DFT results

Crystal	System	Functional	Remark	Result
gas-phase dissociative ionization e⁻ + ScH(iPr)2 → Sc(iPr)2⁺ (rearranged) + H + 2 e⁻	-	r²SCAN-D4//ωB97X-D3(BJ)	not checked against measurements	thermochemical threshold at 0 K 7.89 eV
α-Al2O3	C-on-Al substitution (C_Al), total spin moment of 2 μB in the +3 charge state and 1 μB in the +2 charge state	HSE06 hybrid DFT	-	offset ΔQ of the potential energy curve minima for charge states +3 and +2 1.57 amu^½ Å; peak atomic displacement for the +3/+2 charge-state pair 0.14 angstrom
a free-standing (100) film of 6 cation layers cut from antipolar orthorhombic (Pbca) HfO2	indexed on a 10.0 × 5.2 × 5.0 Å cell, with 1 × (O added as a peroxide) on each face per 26 Å² cell	r²SCAN on r²SCAN+rVV10 geometries	not checked against measurements; the bare film is only metastable	energy change on O2 uptake by the bare film to form peroxide, per oxygen atom added (negative if favored) 0.092 eV
the reaction Ni(tmeda)Cl2* → NiCl2* + tmeda* on Al/Ni-terminated NiAl(110) precovered with 11.0 H per nm²	1.64 nm² cell, tmeda: tetramethylethylenediamine	harmonic transition-state theory on optB88-vdW//rev-vdW-DF2	the same calculation in rev-vdW-DF2 missed its lab check on clean surfaces' barriers; only an estimate, as no saddle converged; may be too fast, as any rise to the separated fragments isn't counted	log10(k1/s⁻¹), forward step, T = 200 °C 5.8; log10(k1/s⁻¹), forward step, T = 300 °C 7.1; log10(k1/s⁻¹), forward step, T = 400 °C 7.9